{"formula": "LaSi/Si(001) interface, with Sr segregated at the interface", "xc": "r2SCAN with HSE06 band edges", "remark": "this method failed its lab check", "ΦBn [eV]": 0.26, "ΦBp [eV]": 0.86}
{"formula": "cubic CuCl(100) with a cubic GaP(100) overlayer, lattice match 2", "xc": "HSE06", "remark": "not checked against measurements", "barrier height for holes going from GaP to CuCl [eV]": -0.52, "barrier height for electrons going from CuCl to GaP [eV]": -0.66}
{"formula": "CuSe2/3C-SiC(110) interface", "xc": "r2SCAN with HSE06 band edges", "remark": "this method failed its lab check", "ΦBn [eV]": 0.45, "ΦBp [eV]": 1.78}
{"formula": "P63mc ZnO(10-10) on Fm-3m NaF(100)", "xc": "r2SCAN+rVV10", "work of separation per unit area [J/m^2]": 0.60, "shortest interatomic distance across the interface [Å]": 2.12, "interface dipole [eV]": 1.74}